Simulation summary

Within r²SCAN+rVV10, SnMgLaBr (P-3m1) is found to have a ΔH$_f$ of -1.16 eV atom⁻¹.
LuNaCs$_2$F$_6$ (Fm-3m) was studied in r2SCAN, where its net magnetic moment μ equals 0.00 μB/atom.
MoTaBa$_2$O$_6$ (Pmma) was studied in r2SCAN, where its largest site-resolved magnetic moment equals 1.26 Bohr magnetons, its magnetization equals 0.00 T and its FM stabilisation energy against the most favourable competing order equals -345 meV per magnetic atom.
Within r2SCAN, Rh$_4$Mn$_3$As (R-3m) is found to have a V/N of 14.0 A^3/atom.